First-principles data

Within r2SCAN-D4//ωB97X-D3(BJ), the gas-phase abstraction Si(OCH3)4 + NH2 → Si(OCH2)(OCH3)3 + NH3 is found to have a reaction enthalpy at 298 K of -44.4 kJ/mol.